Calculated properties

We ran DFT-r2SCAN on the (101̄0) Rh₃CuAl₂ surface (space group P3̄m1) and found that its WF is 4.7 eV.
We ran r2SCAN+rVV10 on the (120) Ti₄MoTe₄ surface (space group I4/m) and found that its WF is 3.8 eV.